Simulation summary

ZnBeS2 [R3m] by DFT (r2SCAN) → magnetic moment 0.00 μB/atom